Simulation summary

N₄Sc₄Zr (space group I4/m) was studied in GGA-PBEsol, where its logarithmic mean energy of the phonons that couple equals 40.5 meV and its product of λ and the phonons' mean square energy equals 551 meV².

Within GGA-PBEsol, N₅Sc₄Ti (space group I4/m) is found to have a logarithmic mean energy of the phonons that couple of 42.1 meV and a product of λ and the phonons' mean square energy of 737 meV².